| Formula | System | Functional | Remark | Ga 1s XPS binding energy shift (initial-state approximation) referenced to the mean of all Ga sites in the defect-free film [eV] | Ga 1s binding energy shift in the initial-state approximation, relative to the same atom without the defect [eV] |
|---|---|---|---|---|---|
| low-density a-InGaZnO4 model with ρ = 4.75 g·cm⁻³ | Ga atom (bonded to 4 O; 2.74 Å from the defect) at an O vacancy (charge +2; the missing O was bonded to 2 In and 1 Ga; nearest metals In at 1.9 Å, In at 2.5 Å, Ga at 2.7 Å, Ga at 3.4 Å and In at 3.8 Å) | DFT-r2SCAN | not checked against measurements; a learned potential made the glass; without the cell's charged background, about 0.2 eV higher per unit of positive charge; with the core hole its sign may differ | 0.13 | 0.30 |